Calculated properties

Task: estimate the HSE06 on r²SCAN+rVV10 geometries result for Mg/Sb-substituted TiO2 with the α-PbO2 crystal structure (1 Ti-site Mg and 2 Ti-site Sb per 16 f.u.) (most stable of the configurations tested, unstressed) (remark: the same calculation in r2SCAN+rVV10 missed its lab check; the rutile cell can't hold a distortion that may lower it; these methods wrongly put other TiO2 phases below rutile; the α-PbO2-type cell's phonons weren't tested).
Answer: energy relative to the rutile phase 6.3 meV per formula unit

Q: What does r²SCAN+rVV10 give for anatase TiO2 with 2 Mg for Ti and 4 Sb for Ti in 12 formula units (lowest arrangement found, stress-free) (remark: this method missed its lab check; these methods wrongly put other TiO2 phases below rutile)?
A: The energy relative to the rutile phase is 128.6 meV per formula unit.

Task: estimate the DFT-LDA result for Y/P-substituted TiO2 with the α-PbO2 crystal structure (1 Ti-site Y and 1 Ti-site P per 16 f.u.) (most stable of the configurations tested, unstressed) (remark: the same calculation in r2SCAN+rVV10 missed its lab check; the rutile cell can't hold a distortion that may lower it; the α-PbO2-type cell is partly reconstructed; these methods wrongly put other TiO2 phases below rutile; the α-PbO2-type cell's phonons weren't tested).
Answer: energy relative to the rutile phase -57.7 meV per formula unit

Q: What does DFT-LDA give for Sc/P-substituted TiO2 with the α-PbO2 crystal structure (1 Ti-site Sc and 1 Ti-site P per 16 f.u.) (most stable of the configurations tested, unstressed) (remark: the same calculation in r2SCAN+rVV10 missed its lab check; these methods wrongly put other TiO2 phases below rutile; the α-PbO2-type cell's phonons weren't tested)?
A: The energy relative to the rutile phase is -17.5 meV per formula unit.